First-principles data

trigonal TaNi₂As₂ (P3̄m1, No. 164) | DFT-LDA | ΔH_f -0.3 eV/atom
rhombohedral ordered AgSn₀.₅Ge₀.₅Br₃ (R3, No. 146), -3% uniaxial deformation along [0001] | HSE06 hybrid DFT | lattice parameter a 7.537 Å | unit-cell edge length c 20.19 Å | theoretical density 4.447 g/cm^3 | mean nearest-neighbour distance 2.673 Å | d_min(Br–first shell) 2.555 Å | strain averaged over the two transverse directions 0.606 %
Na3HF2 (Immm) | DFT (PBEsol) | lowest ω_opt(Γ) (< 0 if imaginary) 153.3 cm^-1 | average high-frequency dielectric constant 2.221 | zero-frequency electronic refractive index (directional average) 1.490
MgCdGe2Bi2As2 (C2) | optB88-vdW | theoretical energy gap 0.0 eV
tetragonal CdScSe₂ (P4/mmm, No. 123) | DFT (PBEsol) | mean atomic volume 22 Å3/atom
2H-WSe2 (P63/mmc) | GW (G₀W₀@PBEsol) | theoretical E_g^dir 1.930 eV [measured: smallest direct gap = 1.71 eV (2H, 77 K, A exciton transition energy, exciton binding not added)]
Nb4CuGaC2 (P-6m2) | HSE06 hybrid DFT | theoretical energy gap 0.0 eV
rhombohedral CsLi₂ScBr₆ (R3̄, No. 148) | optB88-vdW | mean atomic volume 32 Å3/atom
tetragonal Cs₂CdZrO₄ (I4̄, No. 82) | r2SCAN meta-GGA | maximum phonon frequency at Γ (simulation cell) 744.0 cm^-1
tetragonal ZrW₂B₂ (I4/mmm, No. 139) | TM | mean atomic volume 13 Å3/atom
AsNbO4 (Cmc21) | SevenNet-l3i5 (machine-learned potential) (remark: without LO-TO splitting) | highest phonon wavenumber at q = 0 (without LO–TO splitting) 842 cm^-1
ZnSnAsSb (I212121) | vdW-DF-cx (remark: doubtful: it includes the strain energy of another functional's geometry) | ΔH_f 0.0 eV/atom
marcasite-type RuAs₂ (Pnnm, No. 58), +2% uniaxial deformation along [001] | PBE0 (remark: doubtful: the k-points may have missed a band edge, or a crossing of bands) | theoretical energy gap 1.8 eV [measured: unstrained RuAs2 (Pnnm): optical gap = 0.8 eV (300 K, direct, approximate)]
rhombohedral Mg₂Cu₃Si (R3̄m, No. 166) | DFT (PBEsol) | ΔH_f -0.2 eV/atom
tetragonal BaMgSF₂ (P4mm, No. 99) | r2SCAN meta-GGA | mean atomic volume 18 Å3/atom
rhombohedral In₅N₂PAs₂ (R3m, No. 160), +2.4% biaxial strain parallel to (0001) | rVV10 | theoretical energy gap 0.0 eV
trigonal In₃Al₃Sb₂As₄ (P3m1, No. 156), under 3 GPa pressure | r2SCAN meta-GGA | lowest ω_opt(Γ) (< 0 if imaginary) 29.71 cm^-1
ScAl4N5 (I-4m2), -1.5% uniaxial strain along [100] | DFT (PBEsol) | mean atomic volume 11 Å3/atom
half-Heusler TiPtGe (F4̄3m, No. 216) | HSE06 hybrid DFT | theoretical E_g^dir 2.562 eV
tetragonal Ti₃ReNi₂ (P4/mmm, No. 123) | DFT (PBEsol) (remark: without LO-TO splitting) | highest phonon wavenumber at q = 0 (without LO–TO splitting) 306 cm^-1
Ba2WAlO6 (Fm-3m) | DFT (PBEsol) | mean atomic volume 12 Å3/atom
orthorhombic Zr₂AuZn (Pmm2, No. 25) | HSE06 hybrid DFT | theoretical energy gap 0.0 eV
α-quartz SiO₂ (P3₂21, No. 154), under 12 GPa pressure | HSE06 hybrid DFT | theoretical energy gap 8.5 eV [measured: SiO2 (quartz, P3121) at ambient pressure: band gap = 9.0 eV (approximate)]
Cr6N (P-31m) | HSE06 hybrid DFT | DOS near E_F (about ±0.2 eV) 0.580 states/eV per atom